Q: What does r²SCAN give for the (01-12) delafossite YCuO2 surface in #166?
A: The valence band maximum below the vacuum level is 4.57 eV.

Q: What does r2SCAN+rVV10 give for the (001) surface of LiPbI3 in P21/m?
A: The valence band maximum below the vacuum level is 6.59 eV.

Task: estimate the r²SCAN result for the (011) surface plane of chalcocyanite (CuSO4).
Answer: valence band maximum below the vacuum level 7.61 eV

Q: What does r²SCAN give for the (001) tetragonal Sr2AlO3Br surface in #129?
A: The valence band maximum below the vacuum level is 6.63 eV.

Task: estimate the r2SCAN+rVV10 result for the (110) surface of chalcopyrite CuGaTe2 in I-42d.
Answer: valence band maximum below the vacuum level 4.88 eV

Q: What does r2SCAN+rVV10 give for the (010) monoclinic MgSbF5 surface in #14?
A: The valence band maximum below the vacuum level is 5.82 eV.

Q: What does r2SCAN+rVV10 give for the (0001) rhombohedral MgZrO3 surface in #148?
A: The valence band maximum below the vacuum level is 6.12 eV.

Q: What does r²SCAN give for the (100) surface of ThSiO4 in I41/amd?
A: The valence band maximum below the vacuum level is 7.13 eV.

Q: What does r2SCAN+rVV10 give for the (001) surface of SrIBr in Pnma?
A: The valence band maximum below the vacuum level is 6.63 eV.

Task: estimate the r2SCAN+rVV10 result for the (010) monoclinic Ag2CdGeS4 surface in #7.
Answer: valence band maximum below the vacuum level 5.98 eV

Q: What does r²SCAN give for the (110) surface of ScAlN2 in Pmc21?
A: The valence band maximum below the vacuum level is 4.43 eV.

Task: estimate the r2SCAN+rVV10 result for the (111) antifluorite K2O surface in #225.
Answer: valence band maximum below the vacuum level 2.09 eV